Computed values

monoclinic Sn₃S₃Se₂Te in #8, two-dimensional crystal, layer number N = 1 by HSE12s+SOC (remark: doubtful) → conduction band minimum below the vacuum level 5.4 eV
BaLa2ZnS5 in I4/mcm, Hf substituting for La, 1 in 8 by DFT (PBEsol) → a-axis lattice constant 7.811 Å, c-axis lattice parameter 13.44 Å, average of the 8 shortest interatomic distances from the doping site 2.756 Å, relative change in volume per atom -2.212 %
orthorhombic Al₂AsSb in #26 by PET-MAD-S 1.6 (machine-learned potential) → V/N 26 Å3/atom
trigonal ZrTi₂Sn₂S₁₀ in #156, neutral Oᵢ defect, 45-atom simulation cell, with respect to the elemental phases by MACE-MPA-0+D3(BJ) (machine-learned potential) → formation energy -1.4 eV
Mg6LaIn2 in P4/mmm, neutral In vacancy, 36-atom cell, from the pure elements by DFT (PBEsol) → formation energy 1.0 eV
monoclinic Mo₂SSe₂Te in #12 by r2SCAN meta-GGA (remark: doubtful: it includes the strain energy of another functional's geometry) → ΔE_f -0.7 eV per atom
orthorhombic Zr₂PdSi₂ in #71, neutral V_{Pd} defect, 35-site supercell by r2SCAN meta-GGA → electronic density of states near the Fermi level (within about 0.4 eV) 0.591 states/eV per atom
rhombohedral V₂CGe in #160, (112̄0) surface, slab thickness = 8.8 Å by vdW-DF2 → electronic density of states near the Fermi level (within about 0.2 eV) 0.793 states/eV per atom
rhombohedral Y₆VO₁₂ in #148 by HSE06 hybrid DFT → electronic density of states near the Fermi level (within about 0.4 eV) 0.179 states/eV per atom, spin polarization near E_F -90.15 %, largest atomic spin magnetic moment 0.171 Bohr magnetons
monoclinic Ca₂PbSnO₆ in #14, (010) surface, slab thickness = 8.7 Å by DFT (PBEsol) → γ_surf 1.2 J/m²
trigonal TaTi₂SiC₄ in #156 by TASK → electronic density of states near the Fermi level (within about 0.4 eV) 0.209 states/eV per atom
trigonal CdZn₂Se₂Te in #156, (112̄0) surface, slab thickness = 4.2 Å by r2SCAN+rVV10 → γ_surf 0.4 J/m²